Computed values

AgCsF$_{3}$ [I4/mcm], (110) facet, half a layer of Cs termination above F by r2SCAN -> mean tensile surface stress (τ$_{11}$ + τ$_{22}$)/2 0.4 N/m
SnDy3C (110) surface [Pm-3m, no. 221], terminated by a half-occupied layer of Dy over DySnC by r2SCAN -> mean tensile surface stress (τ$_{11}$ + τ$_{22}$)/2 1.5 N/m
Zn2Si2SbAs3 [C2], (001) surface, ending in half a plane of Sb over Zn by r2SCAN -> mean tensile surface stress (τ$_{11}$ + τ$_{22}$)/2 1.8 N/m
BaTa$_{2}$O$_{11}$P$_{2}$ [R-3m], (0001) facet, half a layer of Ba termination above O by r2SCAN -> mean tensile surface stress (τ$_{11}$ + τ$_{22}$)/2 -0.2 N/m
CuAu-I ordered InGaAs2 [P-4m2], (112) surface, ending in As over InGa by r2SCAN+rVV10 -> mean tensile surface stress (τ$_{11}$ + τ$_{22}$)/2 0.6 N/m
silver subfluoride (Ag$_{2}$F), (0001) facet, half a layer of F termination above Ag by r2SCAN -> mean tensile surface stress (τ$_{11}$ + τ$_{22}$)/2 -0.2 N/m
Sc5Bi3S [P63/mcm], (0001) surface, ending in half a plane of Sc2S over Sc3Bi3 by r2SCAN -> mean tensile surface stress (τ$_{11}$ + τ$_{22}$)/2 0.8 N/m
ScAsS$_{3}$ [Pnma], (001) facet, S termination above As by r2SCAN+rVV10 -> mean tensile surface stress (τ$_{11}$ + τ$_{22}$)/2 0.3 N/m
simple cubic antimony, (110) facet, half a layer of Sb termination above Sb by r2SCAN+rVV10 -> mean tensile surface stress (τ$_{11}$ + τ$_{22}$)/2 0.3 N/m
half-Heusler CuMgSb, (110) facet, CuMgSb termination above CuMgSb by r2SCAN -> mean tensile surface stress (τ$_{11}$ + τ$_{22}$)/2 1.3 N/m
InNi$_{2}$Y$_{2}$ [Cmmm], (001) facet, half a layer of Y termination above Ni$_{2}$In by r2SCAN -> mean tensile surface stress (τ$_{11}$ + τ$_{22}$)/2 0.9 N/m
GaV4S8 [F-43m], (100) surface, ending in 4 S over 2 V by r2SCAN -> mean tensile surface stress (τ$_{11}$ + τ$_{22}$)/2 1.3 N/m
IrNa$_{2}$K$_{2}$O$_{4}$ [P2$_{1}$/c], (10-2) facet, K termination above Na by r2SCAN -> mean tensile surface stress (τ$_{11}$ + τ$_{22}$)/2 0.5 N/m
CoAgF$_{3}$ [R-3c], (10-14) facet, F termination above AgCoF by r2SCAN+U -> mean tensile surface stress (τ$_{11}$ + τ$_{22}$)/2 0.7 N/m
Au$_{2}$Sr$_{3}$ [R-3], (11-26) facet, Sr$_{2}$Au termination above Sr by r2SCAN -> mean tensile surface stress (τ$_{11}$ + τ$_{22}$)/2 0.5 N/m
GaEr [Cmcm], (001) facet, GaEr termination above GaEr by r2SCAN -> mean tensile surface stress (τ$_{11}$ + τ$_{22}$)/2 1.1 N/m
RuMnV$_{2}$ [P4/mmm], (102) facet, RuMnV2 termination above RuMnV2 by r2SCAN -> mean tensile surface stress (τ$_{11}$ + τ$_{22}$)/2 0.4 N/m
Pd$_{2}$BaSb$_{2}$ [P4/nmm], (100) facet, Pd2BaSb2 termination above Pd2BaSb2 by r2SCAN -> mean tensile surface stress (τ$_{11}$ + τ$_{22}$)/2 1.6 N/m
La$_{2}$SbN [P4/nmm], (101) facet, Sb termination above La by r2SCAN+rVV10 -> mean tensile surface stress (τ$_{11}$ + τ$_{22}$)/2 1.0 N/m
ordered MgSnAs$_{1.5}$P$_{0.5}$ [C2], (001) facet, half a layer of As termination above Mg by r2SCAN+rVV10 -> mean tensile surface stress (τ$_{11}$ + τ$_{22}$)/2 2.1 N/m
Hf (hafnium) [P6$_{3}$/mmc], (10-12) facet, Hf termination above 2 Hf by r2SCAN -> mean tensile surface stress (τ$_{11}$ + τ$_{22}$)/2 1.4 N/m
Al$_{6}$Fe [Cmcm], (110) facet, Al termination above 2 Al by r2SCAN -> mean tensile surface stress (τ$_{11}$ + τ$_{22}$)/2 2.9 N/m
MoZrSi [Pnma], (001) facet, Zr termination above Si by r2SCAN -> mean tensile surface stress (τ$_{11}$ + τ$_{22}$)/2 2.6 N/m
MoV$_{2}$O$_{8}$ [Cmm2], (150) facet, half a layer of O termination above O by r2SCAN+rVV10 -> mean tensile surface stress (τ$_{11}$ + τ$_{22}$)/2 -0.4 N/m
RhNi$_{2}$Te$_{6}$ [P-31m], (10-12) facet, half a layer of Te termination above half a layer of Te, Ni, half a layer of Te and Rh by r2SCAN+rVV10 -> mean tensile surface stress (τ$_{11}$ + τ$_{22}$)/2 0.6 N/m
Sr3NiScO6 [C2/c], (010) surface, ending in 2 Sr over 2 O by r2SCAN+U -> mean tensile surface stress (τ$_{11}$ + τ$_{22}$)/2 1.0 N/m
NiNbB$_{2}$ [Pnma], (001) facet, B termination above Nb by r2SCAN -> mean tensile surface stress (τ$_{11}$ + τ$_{22}$)/2 3.1 N/m
SnCa [Cmcm], (001) facet, half a layer of SnCa termination above SnCa by r2SCAN -> mean tensile surface stress (τ$_{11}$ + τ$_{22}$)/2 1.2 N/m
BaGe$_{2}$F$_{6}$ [C2/c], (110) facet, half a layer of F termination above GeF by r2SCAN -> mean tensile surface stress (τ$_{11}$ + τ$_{22}$)/2 0.6 N/m
CrMnAs [P4/nmm], (001) surface, ending in Mn over As by r2SCAN -> mean tensile surface stress (τ$_{11}$ + τ$_{22}$)/2 0.9 N/m
marcasite lithium superoxide [Pnnm], (001) facet, half a layer of LiO$_{2}$ termination above LiO$_{2}$ by r2SCAN -> mean tensile surface stress (τ$_{11}$ + τ$_{22}$)/2 0.3 N/m
Cu$_{3}$Ni [Pmmm], (012) facet, Cu3Ni termination above Cu3Ni by r2SCAN -> mean tensile surface stress (τ$_{11}$ + τ$_{22}$)/2 2.1 N/m